At the DFT-r2SCAN level, Se-site P (PSe) in SeTe$_3$W$_2$ [P$\bar{3}$m1, no. 164] (1 in every 8 substituted) (remark: doubtful: it includes the strain energy of another functional's geometry) shows an energy of substitution of 1.11 eV. According to DFT-PBEsol, Hf-site Zr (ZrHf) in Heusler AlHfNi$_2$ [Fm$\bar{3}$m, no. 225] (1 in every 8 substituted) has an energy of substitution of 0.08 eV. At the DFT-PBEsol level, Sc-site Gd (GdSc) in thortveitite-type scandium pyrosilicate (1 in every 8 substituted) shows an energy of substitution of 0.00 eV. At the MS0 level, Cd-site Se (SeCd) in chalcopyrite cadmium silicon diarsenide (1 in every 10 substituted) (remark: doubtful: it includes the strain energy of another functional's geometry) shows an energy of substitution of 1.90 eV.